Simulation summary

tetragonal HfIrMnRh in P-42m, tetragonal; PET-OMat-S (machine-learned potential) (remark: without LO-TO splitting); top zone-centre optical mode: 224 cm-1
Ru3CuCo3 in R3m; MACE-MPA-0 (machine-learned potential) (remark: without LO-TO splitting); top zone-centre optical mode: 219 cm-1